First-principles data

Crystal & Symmetry & Case & Functional & Bulk modulus [GPa] \\
\hline
tetragonal Al4CoSc2Si2 & I4/mmm, No. 139 & - & DFT (r2SCAN) & 110 \\
cubic LaPtSb & F-43m, No. 216 & - & r2SCAN+rVV10 & 96 \\
C54 Al2Ru & - & - & DFT (r2SCAN) & 184 \\
tetragonal AlBe4S5 & I-4, No. 82 & - & DFT (r2SCAN) & 97 \\
orthorhombic F4GaK & Cmc21, No. 36 & - & DFT (r2SCAN) & 47 \\
rhombohedral B2Ir2Ru & R3m, No. 160 & nonmagnetic calculation & DFT (r2SCAN) & 318 \\
Gd2Ir5SnSi2 & P4/mbm & - & DFT (r2SCAN) & 188 \\
triclinic C2CsN3 & P1, No. 1 & - & r2SCAN+rVV10 & 31 \\